According to r²SCAN, tetragonal MnSn2Sr in I4/mmm, #139 (remark: not the ground state) has a density of states within about 0.2 eV of the Fermi level of 0.502 states/eV per atom, a spin polarisation near the Fermi level of 13.66 % and a largest spin moment on one atom of 4.095 μB.
According to MACE-MPA-0 (machine-learned potential), orthorhombic K3Nb2O9Ta in Cmmm, #65 ((001) plane strained biaxially by -0.8%) has a volume of 13.1 Å³/atom.
At the PBE+U level, tetragonal BaCaO6Ti2 in P4mm, #99 shows a theoretical band gap of 2.04 eV.
At the PBEsol level, rhombohedral GaInO3 in R32, #155 ((10-10) plane strained biaxially by +3%) shows a lattice constant c of 14.33 Å, a density of 6.658 g/cm³, a mean distance to the nearest neighbour of 2.031 Å, a shortest distance from O to its first shell of neighbours of 1.970 Å, a longest distance from O to its first shell of neighbours of 2.130 Å and a strain normal to the (10-10) plane of -2.501 %.